formula & case & method & silicon 3p content of the orbital vacated by vertical electron removal [%] & scandium 3d content of the orbital vacated by vertical electron removal [%] & hydrogen 1s content of the orbital vacated by vertical electron removal [%] & silicon 3s content of the orbital vacated by vertical electron removal [%] & scandium 4s content of the orbital vacated by vertical electron removal [%] & RMS radius of the orbital vacated by vertical ionization [Å] \\
\hline
gaseous ScCp2(SiH3) & name: bis(cyclopentadienyl)(silyl)scandium & ωB97M-V//ωB97X-D3(BJ) & 56 & 16 & 10 & 6 & 5 & 1.8 \\